[r²SCAN] rhombohedral ordered Sc0.5In0.5N [R-3m, #166]: volume per atom = 12.1 Å3/atom